full-Heusler MnNi2Ge, uniaxially strained by +3% along [001]
functional: PBEsol
volume per atom: 11.7 Å3/atom

Ta2W2Mo (space group Fmm2)
functional: rev-vdW-DF2
volume per atom: 16.6 Å3/atom

W3MoO12 (space group Pmm2)
functional: r2SCAN
volume per atom: 14.0 Å3/atom

In2GaAlP4 (space group R3m, No. 160), uniaxially strained by +2.4% along [11-20]
functional: PET-MAD-S 1.6+D3(BJ) (machine-learned potential)
volume per atom: 22.9 Å3/atom

cesium strontium chloride (CsSrCl3) (space group Cm, No. 8), uniaxially strained by +1.5% along [100]
functional: PBEsol
volume per atom: 35.7 Å3/atom

SnSi5 (space group P3m1, No. 156)
functional: LDA
volume per atom: 21.5 Å3/atom

zinc silicon nitride (ZnSiN2) (space group R-3m, No. 166)
functional: PET-OMAD-S+D3(BJ) (machine-learned potential)
volume per atom: 8.3 Å3/atom

TaNbN2 (space group P-6m2, No. 187)
functional: vdW-DF-cx
volume per atom: 10.7 Å3/atom

BaPbZr2O6 (space group Cmcm, No. 63)
functional: MACE-MPA-0 (machine-learned potential)
volume per atom: 15.1 Å3/atom

zinc-blende AlP (space group F-43m)
functional: vdW-DF2
volume per atom: 22.0 Å3/atom

GaAlN2 (space group Cm, No. 8), Cm ordered phase, 44% dissimilar pairs
functional: PET-OMAD-S+D3(BJ) (machine-learned potential)
volume per atom: 10.7 Å3/atom

Ge4SSe3 (space group P4/mmm, No. 123)
functional: PET-OMat-S (machine-learned potential)
volume per atom: 22.1 Å3/atom